| Crystal | Symmetry | Method | Remark | net magnetic moment μ [μB per atom] |
|---|---|---|---|---|
| MnPtCo6 | P4/mmm | revPBE | not the ground state | 1.44 |